DFT results

Calculations on Al2As5GaIn2 (C2/m) with r²SCAN (remark: doubtful: the cell and its end members may not have kept one structure) yield a ΔE_mix vs. C2/m In3Al2As5 and C2/m Ga3Al2As5 of 8.340 meV per atom.